First-principles data

## Ba1 Ni2 Si1 (space group Pmmn), isolated Mg impurity
r2SCAN results
remark: it replaces Si; with a chemical potential of -1.82 eV for the replaced atom
dissolution energy from the elemental solute: 0.55 eV

## LaB2C2 (space group P4/mbm), dilute O solute on C's site
r2SCAN results
remark: with a chemical potential of -0.46 eV for the replaced atom
dissolution energy from the elemental solute: -2.00 eV